Calculated properties

## Zr2P3S (P4mm, no. 99), wavelength: 633, thickness: 10
r2SCAN+rVV10, from the optical spectrum results
plasma frequency ω_p of the free electrons: 4.91 eV

## Li2Lu5H2Te6 (P-3m1, no. 164), wavelength: 633, thickness: 10
r2SCAN, from the optical spectrum results
plasma frequency ω_p of the free electrons: 3.02 eV

## Y2AsTe (P6_3/mmc, no. 194)
r2SCAN, from the optical spectrum results
plasma frequency ω_p of the free electrons: 3.44 eV

## SrCaInN (Cmcm, no. 63), wavelength: 1064, thickness: 10
PBEsol, from the optical spectrum results
plasma frequency ω_p of the free electrons: 2.60 eV

## VWP2 (P6_3/mmc, no. 194)
r2SCAN, from the optical spectrum results
plasma frequency ω_p of the free electrons: 3.97 eV

## SrCa3Pd (Aem2, no. 39)
r2SCAN, from the optical spectrum results
plasma frequency ω_p of the free electrons: 2.07 eV

## AgBr2 (C2/m, no. 12), wavelength: 700, thickness: 10
r2SCAN, from the optical spectrum results
plasma frequency ω_p of the free electrons: 3.27 eV

## BaPd2P2 (P4/mmm, no. 123)
r2SCAN+rVV10, from the optical spectrum results
plasma frequency ω_p of the free electrons: 4.49 eV

## LuGeTe4 (Cmcm, no. 63)
r2SCAN+D4, from the optical spectrum results
plasma frequency ω_p of the free electrons: 5.10 eV

## ordered Na0.5Li2.5Sn2 (R3m, no. 160)
r2SCAN, from the optical spectrum results
plasma frequency ω_p of the free electrons: 2.75 eV

## NbCr2Al (P42/mmc), wavelength: 633, thickness: 10
PBEsol, from the optical spectrum results
plasma frequency ω_p of the free electrons: 2.67 eV

## KBi2Po2 (R-3m)
r2SCAN+rVV10, from the optical spectrum results
plasma frequency ω_p of the free electrons: 3.63 eV

## Nb5N7 (Immm)
r2SCAN, from the optical spectrum results
plasma frequency ω_p of the free electrons: 4.12 eV

## Y4SbTe3 (Pm-3m, no. 221)
r2SCAN, from the optical spectrum results
plasma frequency ω_p of the free electrons: 4.96 eV

## SrMg2Cd2 (I4/mmm, no. 139), wavelength: 300, thickness: 10
PBEsol, from the optical spectrum results
plasma frequency ω_p of the free electrons: 6.28 eV

## Rb4Au7Tl2 (R-3m, no. 166)
r2SCAN, from the optical spectrum results
plasma frequency ω_p of the free electrons: 2.30 eV